Simulation summary

1. CdLi2SiO4 (No. 31): r2SCAN zz component of the Si electric-field-gradient tensor in its principal axis system -0.34 ×10²¹ V/m², Si quadrupolar asymmetry parameter ηQ 0.91
2. Au2CuPS4 (No. 1): r2SCAN E(VB) − E(VB−1) 0.49 eV